TaAlN2 in P-6 | RPBE (remark: doubtful: it includes the strain energy of another functional's geometry) | heat of formation: -0.57 eV/atom
orthorhombic Mo2AlCu in Pmm2, at 8 GPa | RPBE | atomic volume: 14.4 Å^3/atom